Calculated properties

According to r²SCAN+rVV10, the 193Ir Mössbauer spectrum of Ba2IrSbN [P4/mmm] has an isomer shift (IS) at the Ir site relative to Ir metal of 2.05 mm/s.